Calculated properties

Compound & Symmetry & Theory & Calculated direct band gap [eV] \\
\hline
antiperovskite Ca3BiN & Pm-3m & DFT-HSE06 & 1.03 \\
Li₂ReO₃ & #12 & DFT-r2SCAN & 1.00 \\
BiHg₃Br₃ & #157 & DFT-HSE06 & 2.38 \\
Ba₄Cu₂InVO₁₀ & #42 & DFT-HSE06 & 2.50 \\